First-principles data

Ca4Ag2AuBi (R-3m, no. 166) by LDA (remark: doubtful: it includes the strain energy of another functional's geometry) -> ΔH_mix relative to Ca4Ag3Bi (R-3m) and Ca4Au3Bi (R-3m) -10.32 meV/atom